Calculated properties

Crystal & Case & Theory & Remark & Energy of removal at the most favourable site found, using surface ligands where any are needed [eV] \\
\hline
H-terminated Si(111) surface, one H atop each top Si atom, after F substitution of 5.2 H nm⁻² & removal of one surface atom as SiF(g), 1.15 nm² surface cell & HSE06//r2SCAN+rVV10 & not checked against measurements; an upper bound & 6.14 \\
restructured, hydroxylated h-La$_2$O$_3$(0001) surface bearing OH, after OH-to-Cl exchange at 2.5 sites per nm² & removal of one surface atom as LaCl3(g), 1.20 nm² surface cell & r2SCAN+rVV10 & not checked against measurements; an upper bound & 7.73 \\
clean Al(111) surface after uptake of 29.0 F atoms/nm² & removal of one surface atom as Al(g), 0.83 nm² surface cell & rev-vdW-DF2//r2SCAN+rVV10 & not checked against measurements; a rebuilt layer, which a real surface needn't reach; an upper bound & 5.74 \\
AlN(10-10), with one OH on each top Al and one H on each top N, after adsorbing 1.1 HF per nm² & removal of one surface atom as NH3(g), 0.93 nm² surface cell & HSE06//r2SCAN+rVV10 & not checked against measurements; a rebuilt layer, which a real surface needn't reach; an upper bound; the starting surface has a lower form & 0.38 \\
initially clean amorphous Al$_2$O$_3$ with 2.7 O atoms per nm² each replaced by 2 F & removal of one surface atom as AlF3(g), 1.11 nm² surface cell & r2SCAN+rVV10 & not checked against measurements; a rebuilt layer, which a real surface needn't reach; an upper bound; one patch of a glass that a learned potential made; the slab may be too thin & 5.24 \\
aminated monoclinic HfO2(001), with 3.8 bridging NH2 and 3.8 bridging OH per nm², after adsorbing 7.6 HCl per nm² & removal of one surface atom as H2O(g), 1.05 nm² cell & r2SCAN+rVV10 & not checked against measurements; a rebuilt layer, which a real surface needn't reach; an upper bound; the starting surface has a lower form & 1.82 \\
rearranged form of amorphous InGaZnO4 with OH, after replacing 6.9 OH per nm² by Br & removal of one surface atom as InBr3(g), 1.16 nm² cell & r2SCAN+rVV10 & not checked against measurements; a rebuilt layer, which a real surface needn't reach; an upper bound; one patch of a glass that a learned potential made & 4.15 \\
clean p(2×2)-reconstructed Ge(100) surface with asymmetric (buckled) dimers after uptake of 6.3 Br atoms/nm² & removal of one surface atom as GeBr(g), 1.28 nm² surface cell & rev-vdW-DF2//r2SCAN+rVV10 & not checked against measurements; an upper bound & 3.96 \\
4H-SiC(0001), with one OH on each top Si atom, after replacing 6.1 OH per nm² by F & removal of one surface atom as SiF(g), 0.98 nm² cell & r2SCAN+rVV10 & not checked against measurements; an upper bound; on the hexagonally stacked one of this polytype's two terraces; the starting surface has a lower form & 9.69 \\
Si0.5Ge0.5(100)-(2×1), with one H on each dimer atom, after replacing 3.3 H per nm² by F & removal of one surface atom as SiF(g), 1.23 nm² cell & RPBE//r2SCAN+rVV10 & not checked against measurements; an upper bound; one random arrangement of the alloy & 4.54 \\
RuAl(110) + 12.0 Br/nm² (adsorbed on the bare surface) & removal of one surface atom as AlBr3(g), 1.00 nm² surface cell & RPBE//r2SCAN+rVV10 & not checked against measurements; a rebuilt layer, which a real surface needn't reach; an upper bound; r2SCAN+rVV10's magnetism here may be an artefact & 0.08 \\
initially bare cubic TaN(100), after replacing 2.6 N per nm² by O & removal of one surface atom as TaO(g), 0.77 nm² cell & rev-vdW-DF2//r2SCAN+rVV10 & not checked against measurements; a rebuilt layer, which a real surface needn't reach; an upper bound; r2SCAN+rVV10's magnetism here may be an artefact; the starting surface has a lower form & 6.81 \\